crystal	case	functional	remark	ΔE‡_elec(gas) contribution to ΔG‡ (25 °C) [kJ mol⁻¹]	continuum solvation correction ΔΔG_solv to the free-energy barrier at 25 °C [kJ mol⁻¹]	ZPE correction to the activation free energy at 25 °C [kJ mol⁻¹]	thermal enthalpy component of the free energy barrier at 25 °C [kJ mol⁻¹]	activation entropy term −TΔS‡ at 25 °C [kJ mol⁻¹]
wet-etch step in which aqueous F⁻ breaks the Ge-Si bond of the SiGe cluster model GeH2(SiH3)-SiH3	direct mechanism with no adduct intermediate, 6 additional explicit waters, etchant concentration 1 mol/L	ωB97M-V/SMD//B3LYP-D4	this method missed its lab check; rough, as its top isn't a saddle; ωB97M-V's barriers for Ge and SiGe are far above those from measured etch rates	110.6	9.6	-5.0	5.7	40.2
aqueous-phase OH⁻ attack cleaving the B–O linkage of a B(OH)2-OSi(OH)3 cluster representing borosilicate glass	etchant at 1 mol/L, no additional explicit waters, associative path	ωB97M-V/SMD//B3LYP-D4	this method missed its lab check; with so few waters the barrier may be far off	85.8	-31.3	-0.2	-0.4	-0.6